Fe2Co3Pd3 (space group R-3m) (on the lattice of Fe2Co3Ni3) was studied in PW91, where its magnetic moment equals 1.43 μB/atom.

Within PBE, Y3Fe3Ga4Al4 (space group Immm) is found to have a magnetic moment of 0.00 μB/atom.